Computed values

r²SCAN run on ScGaGe2 [I4/mmm] finished: electrons per atom (filled shells, Sc 3d) = 2.1, band centre from the Fermi level (filled shells, Sc 3d) = -2.46 eV, electrons per atom (filled shells, Ga 4s) = 1.3, band centre from the Fermi level (filled shells, Ga 4s) = -5.92 eV, electrons per atom (filled shells, Ga 4p) = 1.8, band centre from the Fermi level (filled shells, Ga 4p) = -4.63 eV
r²SCAN run on YZn3Al [I4mm] finished: plasma frequency = 6.13 eV, rms Fermi velocity = 8.89 ×10⁵ m/s, resistivity times mean free path = 12.1 ×10⁻¹⁶ Ω m², lowest plasma frequency = 5.88 eV, highest plasma frequency = 6.61 eV, resistivity times mean free path along best axis = 10.3 ×10⁻¹⁶ Ω m²
r²SCAN run on Hf3Zr2Al [Cmmm] finished: colour CIELAB (L*) = 79, colour CIELAB (a*) = 2, colour CIELAB (b*) = 2, colour CIELAB (C*) = 3
r²SCAN run on Ca3Ag6Sn5 [Immm] finished: elastic constant (C11) = 115 GPa, elastic constant (C12) = 51.6 GPa, elastic constant (C13) = 41.1 GPa, elastic constant (C22) = 93.9 GPa, elastic constant (C23) = 48.5 GPa, elastic constant (C33) = 88.0 GPa
r2SCAN+rVV10 run on ZnInAlTe2Se2 [P1] finished: nearest neighbours (Al–Se) = 2.41 Å, nearest neighbours (Zn–Se) = 2.48 Å, nearest neighbours (In–Se) = 2.62 Å, nearest neighbours (Al–Te) = 2.63 Å
r2SCAN shifted to the HSE06 gap run on BaNdSn2S6 [Pmc21] finished: refractive index at long wavelengths = 2.70, electronic permittivity = 7.27, refractive index at 589 nm = 2.97, birefringence at long wavelengths = 0.046, birefringence at 589 nm = 0.022, onset of direct absorption at 1 per μm = 1.70 eV
HSE06 run on SrCrAtO6 [P312] finished: computed band gap = 1.29 eV
r²SCAN run on CeMgPN [R-3m] finished: electrons per atom (filled shells, N 2p) = 3.8, band centre from the valence band top (filled shells, N 2p) = -1.75 eV
r2SCAN+rVV10 run on Rb2LiAlSb2 [Ibam] finished: hole mass (along a) = 0.85 m_e, hole mass (along c) = 0.91 m_e, hole mass (along b) = 7.7 m_e
HSE06 run on Eu3AsSe2 [Immm] finished: computed band gap = 0.00 eV
r²SCAN run on KNaSeO4 [I-4] finished: energy above hull = 58 meV/atom, cohesive energy = 3.73 eV/atom, density = 2.39 g/cm³
r²SCAN run on Sc6Ag2CO [Fm-3m] finished: states at the Fermi level per eV per atom of its element (Sc 3d) = 0.89, states at the Fermi level per eV per atom of its element (Ag 4d) = 0.067, states at the Fermi level per eV per atom of its element (C 2p) = 0.029, states at the Fermi level per eV per atom of its element (O 2p) = 0.015